First-principles data

Q: What does PBE give for ZnPtNbY (Pm)?
A: The ⟨d⟩ from the Pt site to its 5 NNs is 2.721 Å.